## bare Pt(111), surface Pt atom (bonded to 9 Pt, and to N of the adsorbate; 0.1 Å above the adsorbate-free surface's top heavy atom; one of 2 alike) beside reacted SiH(NMe2)3 (split into C6H18N3Si (on Pt) and H (on Pt)), coverage 0.94 per nm²
PBEsol ΔSCF on r²SCAN+rVV10 geometries results
remark: its lab check passed, but had no case like this; other products may be lower
Pt 4f7/2 binding energy (referenced to the Fermi level, calibrated to one measured line): 71.26 eV
Pt 4f7/2 core-level shift with respect to the substrate line: 0.20 eV